Relaxed structures from a DFT study of F on O's site next to F on O's site in Al2O3 (R-3c)

They can include metastable forms, forms that only their symmetry keeps from distorting, and reference structures, such as a clean host or a free molecule. Many lattices were held, and may come from another functional. Learned potentials proposed many of the starting structures, and made any amorphous part.

A supercell with the defect (76 Al, 2 F and 112 O atoms, charge -1, net moment 1 μB), relaxed in HSE06:
190
Lattice="4.7596 10.9917 -4.3321 7.1393 -9.6178 -4.3321 -11.8989 -1.374 -4.3321" pbc="T T T"
O 0.91 1.383 -11.787
Al -0.017 0.003 -11.056
Al 0.005 -2.743 -10.591
Al 2.38 1.263 -10.601
Al -2.39 1.377 -10.583
O 1.688 2.858 -9.802
O -3.113 -5.386 -9.746
O -0.921 -4.117 -9.747
O -3.11 -2.86 -9.747
O 1.654 -2.863 -9.745
O -0.737 -1.269 -9.743
O 4.056 -1.305 -9.697
O -3.309 0.001 -9.742
O 1.444 -0.037 -9.699
O 6.23 -0.014 -9.742
O -0.751 1.256 -9.721
O -3.12 2.866 -9.747
O -0.948 4.125 -9.726
O -3.123 5.398 -9.741
O 4.034 1.194 -9.648
Al -4.78 -5.507 -8.883
Al 0.024 -5.487 -8.917
Al -2.383 -1.376 -8.903
Al 2.392 -1.394 -8.889
Al 7.145 -1.38 -8.899
Al 0.015 2.745 -8.927
Al 4.746 2.735 -8.908
Al -4.758 2.762 -8.909
Al -2.411 6.891 -8.892
F -2.435 -7.683 -8.511
Al -4.803 -8.312 -8.369
Al -2.389 -4.126 -8.427
Al 2.391 -4.131 -8.426
Al -4.756 0.008 -8.421
Al 0.003 -0.012 -8.416
Al 4.759 -0.014 -8.397
Al 9.517 -0.007 -8.419
Al -2.372 4.126 -8.419
Al 2.398 4.131 -8.445
Al -4.746 8.373 -8.402
O -6.454 -8.364 -7.566
O 0.752 -6.752 -7.604
O -6.272 -5.464 -7.565
O -1.458 -5.497 -7.574
O 3.312 -5.501 -7.581
O -4.046 -4.216 -7.582
O 0.73 -4.238 -7.586
O 5.494 -4.23 -7.587
O 3.105 -2.652 -7.567
O -6.426 -2.62 -7.577
O -1.657 -2.642 -7.582
O 7.873 -2.636 -7.582
O -3.838 -1.369 -7.581
O 0.917 -1.389 -7.568
O 5.689 -1.381 -7.562
O 10.446 -1.371 -7.577
O -6.404 -0.104 -7.577
O -1.649 -0.12 -7.578
O 3.105 -0.139 -7.558
O 7.868 -0.12 -7.572
O -4.017 1.492 -7.582
O 0.736 1.486 -7.598
O 5.497 1.482 -7.565
O 10.224 1.477 -7.562
O -1.452 2.746 -7.579
O 3.302 2.75 -7.585
O 8.039 2.743 -7.582
O -6.181 2.77 -7.608
O -4.016 4.021 -7.579
O 0.738 4.007 -7.608
O 5.493 4.008 -7.581
O -6.402 5.621 -7.584
O -1.651 5.612 -7.579
O 3.107 5.622 -7.585
O -3.839 6.893 -7.583
O 0.921 6.871 -7.591
O -1.641 8.126 -7.57
O -6.413 8.153 -7.584
O -4.181 -6.707 -7.5
O -3.988 9.698 -7.459
F -1.118 -8.437 -7.119
Al -2.459 -6.841 -6.78
Al -7.121 1.409 -6.787
Al 2.386 1.368 -6.755
Al 0.007 5.494 -6.751
Al -7.162 -6.859 -6.735
Al 2.383 -6.871 -6.74
Al -0.003 -2.757 -6.739
Al 4.76 -2.76 -6.73
Al -4.774 -2.735 -6.742
Al 9.521 -2.745 -6.738
Al -2.37 1.371 -6.736
Al 7.135 1.367 -6.732
Al -4.747 5.515 -6.746
Al 4.762 5.5 -6.75
Al -2.364 9.603 -6.706
Al 2.374 -9.628 -6.264
Al -0.01 -5.502 -6.257
Al 4.768 -5.51 -6.26
Al -2.378 -1.379 -6.26
Al 2.376 -1.379 -6.251
Al 7.136 -1.381 -6.251
Al 0.001 2.747 -6.273
Al 4.764 2.75 -6.263
Al -9.487 2.755 -6.306
Al -4.737 2.759 -6.263
Al -2.372 6.866 -6.251
Al 2.389 6.872 -6.265
Al 7.131 6.9 -6.255
Al -4.805 -5.477 -6.24
Al -7.157 -1.338 -6.24
O -10.27 -1.427 -5.455
O -7.75 2.68 -5.492
O 4.044 4.263 -5.454
O 3.999 -9.758 -5.407
O 6.274 -8.198 -5.438
O 1.635 -8.139 -5.426
O 3.812 -6.868 -5.411
O -0.919 -6.825 -5.368
O -3.127 -5.597 -5.42
O 1.643 -5.605 -5.419
O 6.401 -5.599 -5.408
O -5.512 -3.994 -5.409
O -0.734 -4.005 -5.421
O 4.025 -4.013 -5.418
O 1.454 -2.753 -5.413
O -8.074 -2.706 -5.404
O -3.31 -2.747 -5.42
O 6.211 -2.749 -5.407
O -5.492 -1.48 -5.419
O -0.73 -1.49 -5.42
O 4.026 -1.487 -5.404
O -3.093 0.109 -5.42
O 1.649 0.111 -5.422
O 6.413 0.11 -5.406
O -7.902 0.175 -5.408
O -5.639 1.357 -5.43
O -0.917 1.372 -5.425
O 3.843 1.356 -5.447
O -3.095 2.637 -5.412
O 1.653 2.636 -5.447
O 6.411 2.64 -5.408
O -5.462 4.245 -5.421
O -0.722 4.236 -5.435
O -3.291 5.494 -5.413
O 1.467 5.5 -5.441
O 6.224 5.516 -5.42
O -0.716 6.754 -5.414
O 4.041 6.775 -5.419
O 1.653 8.344 -5.413
O 6.409 8.395 -5.421
O 3.823 9.611 -5.416
Al -9.816 0.393 -5.239
Al 4.704 -8.265 -4.571
Al -2.386 -4.119 -4.578
Al 2.377 -4.123 -4.574
Al -4.722 -0.017 -4.572
Al 0.001 -0.004 -4.579
Al 4.758 0.005 -4.569
Al -2.361 4.121 -4.569
Al 2.391 4.127 -4.61
Al 4.777 8.264 -4.572
Al 2.364 -6.865 -4.095
Al -4.767 -2.752 -4.093
Al -0.004 -2.746 -4.096
Al 4.742 -2.733 -4.086
Al -7.048 1.353 -4.145
Al -2.359 1.387 -4.079
Al 2.379 1.394 -4.126
Al 0.006 5.499 -4.104
Al 4.769 5.516 -4.107
O 3.218 2.885 -3.419
O 3.094 -5.375 -3.251
O 0.917 -4.116 -3.254
O -1.654 -2.86 -3.254
O -4.016 -1.277 -3.258
O 0.715 -1.263 -3.258
O -6.165 -0.033 -3.266
O -1.469 -0.018 -3.266
O 0.715 1.256 -3.281
O 0.933 4.141 -3.3
O 3.119 5.402 -3.266
O 3.092 -2.841 -3.247
O 3.294 0.029 -3.245
O -4.013 1.26 -3.245
O -1.628 2.869 -3.244
Al -2.387 -1.384 -2.405
Al 2.36 -1.351 -2.402
Al 0.066 2.764 -2.341
Al -0.052 0.005 -1.934
